Simulation summary

| Crystal | Case | Theory | Remark | Change in apparent activation energy relative to the clean surface, both measured from the gas phase [eV] |
|---|---|---|---|---|
| reaction Ni(tmeda)Cl2* → Ni(tmeda)Cl* + Cl* on Ni/Si-terminated NiSi(111) precovered with 5.2 CH3 per nm² | 1.54 nm² cell, tmeda: tetramethylethylenediamine | optB88-vdW//rev-vdW-DF2 | the same calculation in rev-vdW-DF2 missed its lab check on clean surfaces' barriers; DFT didn't follow the whole path; it binds differently on the clean surface | 2.42 |
| elementary step RhF$_3$* → RhF$_2$* + F* on RhAl(110) (Al/Rh termination, Cl precoverage 3.0 nm⁻²) | surface cell area 1.01 nm² | rev-vdW-DF2 | this method missed its lab check on clean surfaces' barriers; the saddle has no imaginary mode on a rigid slab; the saddle is mainly another motion than the bond's breaking; the clean surface's value is doubtful; further bonds break past the saddle | -0.86 |
| surface reaction HCOOH* → CHOH* + O* over Ir(111) at a Me-amd coverage of 2.5 per nm² | 1.61 nm² cell, Me-amd: N,N'-dimethylacetamidinate | optB88-vdW//rev-vdW-DF2 | the same calculation in rev-vdW-DF2 missed its lab check on clean surfaces' barriers; it binds differently on the clean surface; the clean surface's cell may differ in width | -0.09 |
| the reaction Ru(C6H6)(tmm)* → Ru(C6H6)* + tmm* on Ru(0001) precovered with 7.5 NH per nm² | 1.59 nm² cell, tmm: trimethylenemethane | RPBE//rev-vdW-DF2 | the layer has a lower arrangement that the search missed; the barrier may be too high, as the path starts above the reactants' lowest state; the clean surface's value is doubtful; it binds differently on the clean surface | 0.98 |
| reaction RhCp(CO)2* → RhCp(CO)* + CO* on Rh(111) precovered with 5.7 CO per nm² | surface cell area 1.57 nm² | r²SCAN+rVV10//rev-vdW-DF2 | the same calculation in rev-vdW-DF2 missed its lab check on clean surfaces' barriers; the slab's lower magnetic state isn't used; the clean surface's value is doubtful | -0.32 |
| reaction Co(tmeda)Cl2* → CoCl2* + tmeda* on Si-terminated CoSi2(111) precovered with 8.1 H per nm² | 1.49 nm² cell, tmeda: tetramethylethylenediamine | RPBE//rev-vdW-DF2 | the layer has a lower arrangement that the search missed; the clean surface was searched harder than the layer; the clean surface's value is doubtful | 0.03 |
| SiH$_2$Cl$_2$(ads) → SiHCl$_2$(ads) + H(ads) on TaSi$_2$(10$\bar{1}$2) (Si termination, Ta precoverage 17.7 nm⁻²) | surface cell area 1.53 nm² | rev-vdW-DF2 | this method missed its lab check on clean surfaces' barriers; the layer has a lower arrangement that the search missed; the barrier may be far too high, as the path may not begin at the reactant's lowest pose; the saddle is mainly another motion than the bond's breaking; the clean surface's value is doubtful; further bonds break past the saddle; it binds differently on the clean surface | -0.02 |
| dissociation of adsorbed CH$_3$CH$_2$OH into adsorbed CH$_3$CH$_2$O and H on Mo(110) at an EtCp precoverage of 2.3 nm⁻² | surface cell area 1.75 nm² | optB88-vdW//rev-vdW-DF2 | the same calculation in rev-vdW-DF2 missed its lab check on clean surfaces' barriers; it binds differently on the clean surface; the clean surface's cell may differ in width | 0.25 |